Computed values

According to r²SCAN, 1/3[01-1-1](01-12) slip in Al2 O3 [R-3c, rhombohedral] (cut between adjacent atomic planes with a spacing of 1.35 Å) has a modulus of the Burgers vector for this slip of 5.130 Å. According to r²SCAN, 1/2[1-10](111) slip in In1 P1 [F-43m, cubic] (shuffle-set slip, 10×10²⁰ conduction electrons per cubic centimeter) has a modulus of the Burgers vector for this slip of 4.177 Å. According to r²SCAN, [001](110) slip in Al1 Co1 [Pm-3m, cubic] (compressed by 3% perpendicular to the plane, with the work term for that constant stress included) has a modulus of the Burgers vector for this slip of 2.823 Å. According to r²SCAN, 1/2[1-10](111) slip in Co1 Si2 [Fm-3m, cubic] (cut at d = 1.49 Å, in-plane biaxial strain ε∥ = −2% (tension positive)) has a modulus of the Burgers vector for this slip of 3.684 Å. According to r²SCAN, 1/2[1-10](111) slip in Si [Fd-3m, cubic] (shuffle set, εxx = εyy = +2% with x and y in the slip plane) has a modulus of the Burgers vector for this slip of 3.927 Å. According to r²SCAN, 1/3[11-20](0001) slip in Mo1 P1 [P-6m2, hexagonal] has a modulus of the Burgers vector for this slip of 3.236 Å. According to r²SCAN, 1/2[1-10](111) slip in Al2 Au1 [Fm-3m, cubic] (short-spacing cut, adjacent atomic layers separated by 0.87 Å) has a modulus of the Burgers vector for this slip of 4.251 Å. At the r²SCAN level, 1/3[1-100](0001) slip in Cd1 S1 [P63mc, hexagonal] (slip between the closely spaced atomic planes (glide set)) shows a modulus of the Burgers vector for this slip of 2.404 Å. At the r²SCAN level, 1/3[-1-123](11-22) slip in Re [P63/mmc, hexagonal] shows a modulus of the Burgers vector for this slip of 5.245 Å. According to r²SCAN, 1/3[1-100](0001) slip in Ga1 N1 [P63mc, hexagonal] (glide set, 3% compressive strain normal to the slip plane, including the work done against the constant normal stress) has a modulus of the Burgers vector for this slip of 1.838 Å. At the r²SCAN level, slip by [1-10] on (112) in NbAs [I41md] (between atomic planes 1.89 Å apart) shows a modulus of the Burgers vector for this slip of 4.891 Å. According to r²SCAN, 1/2[1-10](110) slip in Be1 Te1 [F-43m, cubic] has a modulus of the Burgers vector for this slip of 4.001 Å. At the r²SCAN level, 1/3[-1-123](11-22) slip in Ge [P63/mmc, hexagonal] (cut between adjacent atomic planes with a spacing of 1.28 Å) shows a modulus of the Burgers vector for this slip of 7.720 Å. According to r²SCAN, slip by 1/3[-12-10] on (10-10) in ZnO [P63mc] (between atomic planes 1.86 Å apart, under 2% compressive biaxial strain in the plane) has a modulus of the Burgers vector for this slip of 3.171 Å. According to r²SCAN, 1/2[110](001) slip in Te1 Zn1 [F-43m, cubic] (cut between adjacent atomic planes with a spacing of 1.53 Å) has a modulus of the Burgers vector for this slip of 4.324 Å. According to r²SCAN, 1/2[1-11](110) slip in W [Im-3m, cubic] (compressed by 3% perpendicular to the plane, with the work term for that constant stress included) has a modulus of the Burgers vector for this slip of 2.744 Å. According to r²SCAN, slip by [100] on (011) in MoSi2 [I4/mmm] (between atomic planes 0.98 Å apart, under 2% compressive biaxial strain in the plane) has a modulus of the Burgers vector for this slip of 3.138 Å. According to r²SCAN, 1/3[-12-10](10-10) slip in Cd1 Se1 [P63mc, hexagonal] (cut between adjacent atomic planes with a spacing of 2.51 Å) has a modulus of the Burgers vector for this slip of 4.340 Å. According to r²SCAN, slip by 1/6[-1-12] on (111) in MgO [Fm-3m] has a modulus of the Burgers vector for this slip of 1.716 Å. At the r²SCAN level, 1/2[1-10](110) slip in N1 Ti1 [Fm-3m, cubic] (2% in-plane biaxial compression) shows a modulus of the Burgers vector for this slip of 2.933 Å. According to r²SCAN, slip by 1/2[1-11] on (110) in Nb [Im-3m] (under 2% compressive biaxial strain in the plane) has a modulus of the Burgers vector for this slip of 2.804 Å. At the r²SCAN level, [100](011) slip in Si2 W1 [I4/mmm, tetragonal] (cut at d = 0.99 Å, in-plane biaxial strain ε∥ = −2% (tension positive)) shows a modulus of the Burgers vector for this slip of 3.147 Å. At the r²SCAN level, 1/6[11-2](111) slip in Al [Fm-3m, cubic] (2% in-plane biaxial tension (strain)) shows a modulus of the Burgers vector for this slip of 1.664 Å. At the r²SCAN level, 1/6[11-2](111) slip in Cd1 Te1 [F-43m, cubic] (glide-set plane, stretched 3% along the slip-plane normal, with the work term of that constant normal stress included in the energy) shows a modulus of the Burgers vector for this slip of 2.677 Å.